When hexagonal Ti₅Pt₃ in P6₃/mcm, no. 193 is calculated with r2SCAN meta-GGA, the mean net atomic charge of Ti from Bader analysis is 1.34 e and the mean net atomic charge of Pt from Bader analysis is -2.24 e.
When monoclinic Cr₃Sb(PO₄)₄ in Pm, no. 6 is calculated with r²SCAN+U, the average volume per atom is 11.5 Å³/atom.